Computed values

Formula, Space group, System, Functional, Result, expt.
rhombohedral ordered GaP0.2As0.2Sb0.6, R3m, -, PET-OMat-S (machine-learned potential), min. optical phonon freq. at Γ (imag. as negative) 34.35 cm-1, -
tetragonal ZnLiAsO4, I-4, at the lattice parameters of LiZnPO4, HSE06 hybrid DFT, min. optical phonon freq. at Γ (imag. as negative) 173.0 cm-1, -
Al2NP, Cm, -, PET-OMAD-S (machine-learned potential), min. optical phonon freq. at Γ (imag. as negative) 130.7 cm-1, -
Al4P3Sb, Amm2, -, PET-OMat-S+D3(BJ) (machine-learned potential), min. optical phonon freq. at Γ (imag. as negative) 45.18 cm-1, -
tetragonal Pt2HfSi2, I4/mmm, -, PET-OMat-S (machine-learned potential), min. optical phonon freq. at Γ (imag. as negative) 14.84 cm-1, -
Cd3Zn3S2Se4, P3m1, +0.8% uniaxial strain along [1-100], Stillinger-Weber (force field), min. optical phonon freq. at Γ (imag. as negative) 36.31 cm-1, -
tetragonal Cu2AgSbTe4, I-42m, +0.75% biaxial strain parallel to (110), MACE-MPA-0 (machine-learned potential), min. optical phonon freq. at Γ (imag. as negative) 40.40 cm-1, -
monoclinic SnZrCa2N4, P2/m, under 6 GPa, HSE12s, min. optical phonon freq. at Γ (imag. as negative) 125.3 cm-1, -
orthorhombic LaSrSi2, Cmcm, -, PET-OMAD-S (machine-learned potential), min. optical phonon freq. at Γ (imag. as negative) 86.31 cm-1, -
LaRh2B2P, I4/mmm, -, MACE-MPA-0 (machine-learned potential), min. optical phonon freq. at Γ (imag. as negative) -46.30 cm-1, -
HfAg, Pmma, -, GGA-PBEsol, min. optical phonon freq. at Γ (imag. as negative) 56.06 cm-1; e-ph coupling constant 0.470; electron MFP at 300 K 3.737 nm, -
inverse Heusler GaNiCo2, -, -, GGA-PBEsol, min. optical phonon freq. at Γ (imag. as negative) 177.5 cm-1, -
Nb2Pd, I4/mcm, -, optPBE-vdW, min. optical phonon freq. at Γ (imag. as negative) 76.04 cm-1, -
rhombohedral AlScBi2O6, R3, -, r2SCAN meta-GGA, min. optical phonon freq. at Γ (imag. as negative) 75.52 cm-1; average high-frequency dielectric constant 5.497; direction-averaged n(0) 2.345; optical anisotropy Δn (ne − no) -0.063, -
hexagonal LiF, P63/mmc, -, GGA-PBEsol, min. optical phonon freq. at Γ (imag. as negative) 238.7 cm-1; average high-frequency dielectric constant 1.937; direction-averaged n(0) 1.392; optical anisotropy Δn (ne − no) 0.006, "LiF (Fm-3m): refractive index 1.36 (at 3500 nm); LiF (rock salt, Fm-3m): electronic permittivity 1.92"
WO3, Pbcn, "+1% uniaxial strain along [100], other dimensions held", CHGNet 0.3.0 (machine-learned potential), min. optical phonon freq. at Γ (imag. as negative) 34.53 cm-1, -